Computed values

At the DFT-r2SCAN level, the (100) surface of OsRu₃Zr₂Si₂ (Pn3̄m, no. 224) shows a work function of 3.71 eV. At the DFT-r2SCAN level, the (0001) surface of Ta₃C₂As₂ (R3̄m, no. 166) shows a work function of 5.67 eV.